DFT results

Formula  Case  Theory  Remark  Energy (enthalpy) relative to AbbA BccB stacking [meV per unit cell]  Interlayer spacing between the facing atomic planes [Å]
double-layer InSe with no interlayer rotation at the halfway point of the slip between AbbA BccB and AbbA CaaC stacking orders  1 GPa pressure applied perpendicular to the layers, first letter is the lowest site, anion sites in capitals  LDA  not checked against measurements  33.91  2.864